Computed values

Compound & Symmetry & Case & Theory & Shear modulus [GPa] & Young's modulus [GPa] & experiment \\
\hline
Sb₄V₅ & No. 87 & - & DFT (r2SCAN) & 39 & 98 & - \\
CaCo₂Si₂ & No. 139 & - & DFT (r2SCAN) & 90 & 217 & - \\
B₂Hf₂Zn & No. 187 & - & DFT (r2SCAN) & 50 & 136 & - \\
Ca₂MoO₅ & No. 5 & - & DFT (r2SCAN) & 31 & 82 & - \\
Mg6Al7 & R-3m & - & DFT (r2SCAN) & 26 & 68 & - \\
PTi & No. 109 & - & DFT (r2SCAN) & 84.5 & 210 & - \\
Ba₉O₂₄Sc₂Si₆ & No. 148 & - & DFT (r2SCAN) & 52 & 132 & - \\
Al₄FeNd & No. 51 & NSP calculation & DFT (r2SCAN) & 67.8 & 165 & - \\
Ba₃O₇RuSn & No. 63 & - & DFT (r2SCAN) & 63 & 163 & - \\
W2Si & Fddd & - & DFT (r2SCAN) & 162 & 412 & - \\
AsNiSb & No. 198 & - & DFT (r2SCAN) & 57 & 146 & - \\
scheelite-type CaMoO₄ & No. 88 & - & r²SCAN+U & 41 & 105 & shear modulus = 40 GPa, Young's modulus = 103 GPa \\
Ge₅Ti₆ & No. 72 & - & DFT (LDA) & 98 & 242 & - \\
AuMoTi₂ & No. 123 & - & DFT (r2SCAN) & 46 & 126 & - \\
tetragonal AgInSe₂ & - & - & r²SCAN+rVV10 & 12 & 34 & - \\
ScIn & P4/mmm & - & DFT (r2SCAN) & 40 & 100 & - \\
Hg₂MgSe₃ & No. 44 & - & r²SCAN+U & 15 & 40 & - \\
Ho₆NiSe₅ & No. 12 & - & DFT (r2SCAN) & 47 & 114 & - \\
fluorite-type H₂Sc & - & - & DFT (r2SCAN) & 73 & 177 & - \\
maleevite (B₂BaO₈Si₂) & - & - & DFT (r2SCAN) & 60 & 142 & - \\
defect chalcopyrite Ga₂HgS₄ & No. 82 & - & DFT (r2SCAN) & 23 & 59 & - \\
Ga₂O₄V & No. 74 & - & r²SCAN+U & 83 & 220 & - \\
BiMgVO5 & P21/c & - & r²SCAN+U & 44 & 111 & - \\
Co₃Si & No. 194 & - & DFT-PBEsol & 115 & 303 & - \\
F₂Mg₃O₄Si & No. 62 & - & r²SCAN+rVV10 & 74 & 186 & - \\
C15b CaMgNi₄ & - & - & DFT (r2SCAN) & 56 & 145 & - \\
rock-salt LaSb & No. 225 & - & DFT (r2SCAN) & 33 & 83 & - \\
CrSCl & Pmmn & - & r²SCAN+rVV10 & 29 & 69 & - \\
Co(OH)2 & C2/m & - & r²SCAN+U+rVV10 & 38 & 97 & - \\
Nb₃O₆Ti & No. 148 & - & DFT (r2SCAN) & 79 & 205 & - \\
Li₃O₁₀V₅ & No. 1 & - & r²SCAN+U & 54 & 136 & - \\
Al₂GaP₃ & No. 9 & - & DFT (r2SCAN) & 53 & 134 & - \\